First-principles data

We ran r2SCAN+rVV10 on a free-standing Hf$_{0.5}$Zr$_{0.5}$O$_2$ slab (parent phase: antipolar orthorhombic Pbca, orientation: (210), cation layers: 12) (orientation given in the axes of a 10.0 × 5.2 × 5.1 Å cell, Hf planes alternating with Zr planes, both faces clean) (remark: not checked against measurements) and found that its average bond length d$_{avg}$ of O coordinated to 2 metal atoms at the surface with higher E$_{vac}$ is 1.99 Å, its mean QTAIM charge of O coordinated by 2 cations at the surface with the higher vacuum level is -1.26 e, its average bond length d$_{avg}$ of O coordinated to 3 metal atoms at the surface with higher E$_{vac}$ is 2.11 Å and its mean QTAIM charge of O coordinated by 3 cations at the surface with the higher vacuum level is -1.31 e.